the Sn-decorated bcc Mo Σ3(110) twist GB (one impurity atom per 0.84 nm²) was studied in RPBE (remark: the same calculation in r2SCAN missed its lab check), where its E_seg at the most favorable segregation site, relative to a substitutional site in bulk Mo (negative if bound) equals -0.13 eV.